DFT results

Within r²SCAN, TiTaGaC in P$\bar{3}$m1 ((0001) in-plane biaxial strain of +1.5%) is found to have a density of states within about 0.2 eV of the Fermi level of 0.302 states/eV per atom, an energy relative to the unstrained cell of 6.998 meV/atom and a mean in-plane stress, positive in tension of 5.233 GPa.